Computed values

With r2SCAN, we obtain for Ar at the Σ19 symmetric tilt grain boundary of bcc Mo with boundary plane (116) and tilt axis [1-10] (one solute per 0.61 nm² of boundary area) (remark: not checked against measurements) a free-surface segregation energy from a substitutional site in bulk Mo (negative if bound) (solute left where the cleavage finds it) of -7.23 eV.